With LDA, we obtain for a (11-20)-oriented surface of rhombohedral MgCdSeTe [No. 160] (thickness t = 11.0 Å) (remark: doubtful: it includes the strain energy of another functional's geometry) a surface energy γ of 0.40 J/m².

Calculations on the (100) surface of GaAl4N5 [I-4] (13.9 Å film) with rSCAN (remark: doubtful: it includes the strain energy of another functional's geometry) yield a surface energy γ of 4.39 J/m².

With r2SCAN, we obtain for a (010)-oriented surface of orthorhombic Ta5Pd [No. 65] (thickness t = 6.7 Å) a surface energy γ of 2.98 J/m².

With HSE06, we obtain for a (101)-oriented surface of tetragonal CsRu2As2 [No. 139] (thickness t = 15.5 Å) (remark: doubtful: it includes the strain energy of another functional's geometry) a surface energy γ of 1.03 J/m².

With HSE06, we obtain for a (001)-oriented surface of monoclinic Ti4C2O [No. 12] (thickness t = 9.2 Å) (remark: doubtful: it includes the strain energy of another functional's geometry) a surface energy γ of 2.40 J/m².

Calculations on a (110)-oriented surface of Heusler MgNi2In (thickness t = 8.6 Å) with LDA yield a surface energy γ of 1.57 J/m².

Calculations on a (001)-oriented surface of orthorhombic LaSn [No. 63] (thickness t = 8.8 Å) with r2SCAN+SOC (remark: doubtful: it includes the strain energy of another functional's geometry) yield a surface energy γ of 0.81 J/m².

With SG4, we obtain for a (110)-oriented surface of monoclinic Sc4Te4Se [No. 12] (thickness t = 3.8 Å) (remark: doubtful: it includes the strain energy of another functional's geometry) a surface energy γ of 0.69 J/m².